Computed values

Task: estimate the mBEEF result for a neutral Ir monovacancy (VIr) in Mg3IrCu2 (No. 164) (48-atom simulation cell, with respect to the elemental phases) (remark: doubtful: it includes the strain energy of another functional's geometry).
Answer: formation energy 0.84 eV

Q: What does DFT-HSE06 give for a neutral Se monovacancy (VSe) (site 1 of 2) in CsRbLi2Se2 (No. 99) (48-atom simulation cell, with respect to the elemental phases) (remark: doubtful: it includes the strain energy of another functional's geometry)?
A: The formation energy is 4.71 eV.

Q: What does PET-MAD-S 1.6 (machine-learned potential) give for a neutral H interstitial in Ti2NbSi6 (C222) (36-atom cell, from the pure elements)?
A: The formation energy is 0.41 eV.

Task: estimate the DFT-PBEsol result for a neutral O monovacancy (VO) (site 2 of 2) in Mg2YBiO6 (No. 146) (40-atom simulation cell, with respect to the elemental phases).
Answer: formation energy 3.04 eV

Task: estimate the vdW-DF2 result for a neutral O monovacancy (VO) (4-fold site) in SrTi2Nb2O6 (No. 123) (33-atom simulation cell, with respect to the elemental phases) (remark: doubtful: it includes the strain energy of another functional's geometry).
Answer: formation energy 6.00 eV

Q: What does DFT (LDA) give for neutral Zr on the Si site (ZrSi) (14-fold site) in ZrTiGeSi3 (No. 20) (36-atom simulation cell, with respect to the elemental phases) (remark: doubtful: it includes the strain energy of another functional's geometry)?
A: The formation energy is 0.65 eV.

Task: estimate the DFT-r2SCAN result for a neutral Zn monovacancy (VZn) in YCuZnAl2 (No. 107) (25-atom simulation cell, with respect to the elemental phases).
Answer: formation energy 1.63 eV

Q: What does DFT-HSE06 give for a neutral Ga self-interstitial (Ga_i) in In6GaSb7 (No. 1) (28-atom simulation cell, with respect to the elemental phases) (remark: doubtful: it includes the strain energy of another functional's geometry)?
A: The formation energy is 1.73 eV.

Q: What does DFT-PBEsol give for a neutral Rh monovacancy (VRh) (site 1 of 3) in Sr2Rh4InAs3 (No. 115) (30-atom simulation cell, with respect to the elemental phases)?
A: The formation energy is 1.16 eV.

Task: estimate the DFT-r2SCAN result for a neutral In vacancy (site 1 of 2) in ScIn2Al2N5 (Cm) (30-atom cell, from the pure elements).
Answer: formation energy 4.60 eV

Task: estimate the DFT-PBEsol result for a neutral N monovacancy (VN) (site 7 of 7) in YSc5InN7 (No. 8) (28-atom simulation cell, with respect to the elemental phases).
Answer: formation energy 3.69 eV

Task: estimate the DFT (LDA) result for a neutral Sc self-interstitial (Sc_i) in Sc4BiSb2 (No. 122) (28-atom simulation cell, with respect to the elemental phases) (remark: doubtful: it includes the strain energy of another functional's geometry).
Answer: formation energy 1.64 eV

Q: What does DFT-PBEsol give for a neutral Si monovacancy (VSi) in Cu2FeSiSe4 (No. 42) (32-atom simulation cell, with respect to the elemental phases)?
A: The formation energy is 1.74 eV.

Task: estimate the DFT-HSE06 result for a neutral Ti monovacancy (VTi) (site 1 of 5) in Ti12InSn3 (No. 47) (32-atom simulation cell, with respect to the elemental phases) (remark: doubtful: it includes the strain energy of another functional's geometry).
Answer: formation energy 1.52 eV

Q: What does r2SCAN+D3(BJ)-ATM give for neutral Zr on the Ti site (ZrTi) in ZrTiTe4 (No. 10) (24-atom simulation cell, with respect to the elemental phases)?
A: The formation energy is -0.72 eV.

Task: estimate the r2SCAN+SOC result for a neutral rhenium-on-selenium antisite defect (site 2 of 4) in orthorhombic Mo1 Nb2 Re1 Se8 (Pmm2, no. 25) (24-atom cell, from the pure elements) (remark: doubtful: it includes the strain energy of another functional's geometry).
Answer: formation energy 4.57 eV